Simulation summary

According to PBEsol, ordered Ge0.4Si0.6 in P63/mmc has a D_calc of 4.273 g/cc, a mean nearest-neighbour (NN) spacing of 2.503 Å, an a-axis length of 3.624 Å, a unit cell dimension c of 15.68 Å and an average Ge-site bond length (8 nearest neighbors) of 2.759 Å.